Simulation summary

NaRhF6 [R-3], -2.4% biaxial strain in the (0001) plane / PBEsol+SOC / total magnetic moment per atom 0.25 μ_B/atom
NiCrBaAs2 [I-4m2] / vdW-DF-cx / total magnetic moment per atom 0.40 μ_B/atom
MnFe2Al3 [P4/mmm], at 8 GPa / WC / total magnetic moment per atom 0.53 μ_B/atom
GdAsO4 [I4_1/amd], +1.12% shear strain between [110] and [001] / PBE0 / total magnetic moment per atom 1.17 μ_B/atom
Ca3Mn2O5 [Immm] / r2SCAN+rVV10 / total magnetic moment per atom 0.68 μ_B/atom
CoNi3 [I4/mmm] / DFT-PBEsol / total magnetic moment per atom 0.88 μ_B/atom; vs experimental value: CoNi3 (Fm-3m): saturation moment per atom = 0.9 μB (extrapolated to 0 K and infinite field, magnetic induction)
CoPt2Ni [P2/m], +1.2% biaxial strain in the (001) plane / DFT (LDA) / total magnetic moment per atom 0.77 μ_B/atom
AlCuSm2 [P4/mmm] / DFT-PBEsol / total magnetic moment per atom 2.92 μ_B/atom
PdCo2Mn [P4mm], at 6 GPa / PBEsol+SOC / total magnetic moment per atom 1.83 μ_B/atom
cubic ZrMnF6, -0.5% biaxial strain in the (001) plane / DFT-PBEsol / total magnetic moment per atom 0.62 μ_B/atom
Nb2CrMn [Fm-3m], on the lattice of Nb2CrRu / PBEsol+SOC / total magnetic moment per atom 0.04 μ_B/atom
MnHfF6 [Fm-3m] / AM05 / total magnetic moment per atom 0.62 μ_B/atom
Gd3ScO [Pm-3m] / hybrid DFT (HSE06) (remark: not the ground state) / total magnetic moment per atom 4.94 μ_B/atom
VHfI6 [C2/m], +1.5% biaxial strain in the (0001) plane / HSE06+D3(BJ) / total magnetic moment per atom 0.00 μ_B/atom
Heusler TiCo2Mn, on the lattice of MnCo2Sn / DFT (r2SCAN) (remark: doubtful) / total magnetic moment per atom 1.25 μ_B/atom
MoMn3 [Immm], -0.8% biaxial strain in the (001) plane / WC / total magnetic moment per atom 0.84 μ_B/atom
WCr3Sb8 [P422] / optPBE-vdW / total magnetic moment per atom 0.62 μ_B/atom
GaNi2Ag [P4/mmm], on the lattice of PdNi2Ga / TM / total magnetic moment per atom 0.00 μ_B/atom
CrCuO2 [Cmcm] / DD-r2SCANH / total magnetic moment per atom 0.00 μ_B/atom
Al3Mn5 [Im-3m] / PBEsol+SOC / total magnetic moment per atom 1.69 μ_B/atom
Ti3Zn2In [Cmmm] / DFT (r2SCAN) / total magnetic moment per atom 0.50 μ_B/atom
Co4ZrMg [F-43m] / DFT (r2SCAN) / total magnetic moment per atom 0.88 μ_B/atom
CuNiCo [Imm2] / DFT-PBEsol / total magnetic moment per atom 0.76 μ_B/atom
Cu2NiMn [I-4m2] / hybrid DFT (HSE06) / total magnetic moment per atom 1.19 μ_B/atom
Al3Gd2LaTe6 [P1] / TPSSh / total magnetic moment per atom 1.17 μ_B/atom
Pt5Co [P4/mmm] / vdW-DF-C09 / total magnetic moment per atom 0.48 μ_B/atom
AlNi3Pt4 [I4/mmm] / DFT-PBEsol / total magnetic moment per atom 0.28 μ_B/atom
RhPtMnHf [F-43m] / OFR2 / total magnetic moment per atom 1.14 μ_B/atom
MoKCs2F6 [Fm-3m] / HSEsol / total magnetic moment per atom 0.30 μ_B/atom
SnCoIn2 [P6_3/mmc] / DFT (r2SCAN) / total magnetic moment per atom 0.31 μ_B/atom
CaPr2S3 [P-3m1] / TASK / total magnetic moment per atom 0.89 μ_B/atom
ZnMn3S2Te2 [R3m], on the lattice of Cd3ZnS2Te2 / DFT (r2SCAN) / total magnetic moment per atom 1.88 μ_B/atom